First-principles data

Bi3SbTe6 [Cm, No. 8]
functional: HISS
remark: doubtful: it includes the strain energy of another functional's geometry
formation energy referenced to the R3m phases of Bi2Te3 and Sb2Te3: 0.273 meV atom⁻¹